Compound & Space group & System & Method & Remark & Result \\
\hline
Na3Ag3O2I2 & P-4m2 & +1% biaxial strain in the (001) plane & MACE-MPA-0 (machine-learned potential) & - & V/N 20.7 A^3/atom \\
Hf4Se5Te3 & Cm & Cm order with 54% unlike pairs & SevenNet-l3i5 (machine-learned potential) & doubtful: it includes the strain energy of another functional's geometry & energy per atom referenced to the Cm-ordered phase with 33% unlike pairs -3.770 meV/atom \\
C14 HfFe2 & - & +1.5% uniaxial strain parallel to [0001] & PBE & - & V/N 14.2 A^3/atom \\
2H delafossite CuInO2 & - & - & SCAN & - & computed direct gap Eg,dir 1.170 eV \\
rhombohedral Hf2Zr2CN3 & R3m & +1% uniaxial strain parallel to [0001] & PBEsol & - & density of states within about 0.2 eV of the Fermi energy 0.280 states/eV per atom; E(ε) − E(0) 1.264 meV/atom; uniaxial stress (+ tensile, − compressive) 3.638 GPa \\
orthorhombic CoPdB & Ima2 & - & PW91 & - & density of states within about 0.2 eV of the Fermi energy 0.934 states/eV per atom; near-EF spin polarization -43.74 %; maximum atom-resolved spin moment 0.737 μ_B \\
cubic AlB3N4 & P-43m & +3% uniaxial strain parallel to [111] & PBE & - & E(ε) − E(0) 11.86 meV/atom; uniaxial stress (+ tensile, − compressive) 17.56 GPa \\
Ga4Al4P7As & P3m1 & -1% uniaxial strain along [0001] & PBEsol & - & computed energy band gap 1.11 eV \\